Compound & Case & Method & Remark & Zn 2p binding energy relative to the average for zinc in the defect-free film [eV] \\
\hline
amorphous In-Ga-Zn oxide (In:Ga:Zn = 4:1:1) & Zn atom (neighbours O at 1.94, 1.97, 1.99, 2.18 and 2.34 Å; nearest metal In at 3.12 Å), defect-free, quenched sample 4 & LAK ΔSCF on r²SCAN geometries & not checked against measurements; a learned potential made the glass & -0.17 \\